Zn$_2$CdMgO$_4$ (#121), V$_{\mathrm{Mg}}^{0}$ center, relative to the pure elements, supercell of 32 atoms / r2SCAN / defect formation energy 8.82 eV
In$_3$RhMg$_{12}$ (#123) / r2SCAN / near-Fermi-level density of states (DOS, window half-width ≈ 0.4 eV) 0.407 states/eV per atom